Calculated properties

| Crystal | Method | Ta-N bond length in the transition state (breaking bond) [angstrom] | abs(ν$_{imag}$) at the TS, rigid slab [1/cm] | net atomic Bader charges summed over the adsorbate in the transition state [e] | Zero-point energy correction to the forward activation energy [eV] |
|---|---|---|---|---|---|
| Ta(CH$_3$)$_2$Cl$_2$* + NH$_2$* formation from Ta(CH$_3$)$_2$(NH$_2$)Cl$_2$* on the (10$\bar{1}$1) plane of ε-TaN with a terminating N layer | rev-vdW-DF2 | 3.59 | 107 | -0.71 | -0.04 |